Ru(0001) (clean), band of the symmetric Ru-N stretch of NH bonded to three Ru (one mode per cell) at the reacting site after the step NH2* → NH* + H* (earlier: NH2 is adsorbed alone), A_cell = 1.0 nm² by rev-vdW-DF2 (remark: the product may have lower forms) => mean length of the stretching bonds 2.011 Å
InGaZnO4 in P2/m, Zn on Ga's site next to a vacancy of O, Ga and Zn ordered in rows, charge 0, spin 1/2, on the O site with 2 Ga and 2 Zn at a mean 1.99 Å, about Cs symmetry, nucleus: O with 2 Ga at 1.87 to 1.95 Å and 2 Zn at 2.05 to 2.21 Å, 2.21 Å from the atom with the most spin, mean of 2 alike by HSE06 hybrid DFT (remark: this charge is never the stable one; the sign means little, as η is near 1) => quadrupole coupling eQVzz/h of ¹⁷O 3.31 MHz, field-gradient asymmetry η 0.99
WF6 adsorbed on an α-cristobalite SiO2(101) slab carrying 4.9 NH2 per nm², non-dissociative adsorption, θ = 0.61 nm⁻² by r2SCAN+rVV10 (remark: not checked against measurements; the surface is metastable, as it has a lower form) => adsorption energy (negative if bound) -0.94 eV
V_O near the Al2O3/GaN(0001) interface, 1.1 Å into the amorphous Al2O3 from interface 2, the N face, (000-1), of GaN against Al2O3, total charge +2, reaction: among the atoms of H in the O vacancy + H on a nearby anion, a step that breaks N-H, Al-H, Al-O, Al-H and Al-O and forms N-Al, Al-H, Al-H and O-H by r2SCAN meta-GGA (remark: one path at one site in one model; a more direct path may be much lower; not checked against measurements) => forward barrier 1.19 eV, reverse barrier 1.34 eV